r²SCAN+rVV10 run on CTe2 [Pbcn, orthorhombic], at 2 GPa (remark: doubtful) finished: enthalpy difference with respect to the P42/mnm structure = -40.31 meV per atom
rVV10 run on CSe2 [Pbcn, orthorhombic], at 3 GPa finished: enthalpy difference with respect to the P42/mnm structure = -23.01 meV per atom